- Bi2Se2S in R3m, rhombohedral: r²SCAN+rVV10 slope of E_g versus pressure -139 meV/GPa, calculated volumetric deformation potential of the energy gap 4.27 eV, calculated rate of change of the minimum vertical gap with the natural logarithm of volume 4.27 eV, K 30.7 GPa
- parafransoletite (Ca3Be2(HPO4)2(PO4)2·4H2O): r2SCAN slope of E_g versus pressure 113 meV/GPa, calculated volumetric deformation potential of the energy gap -6.40 eV, calculated rate of change of the minimum vertical gap with the natural logarithm of volume -5.74 eV, K 56.5 GPa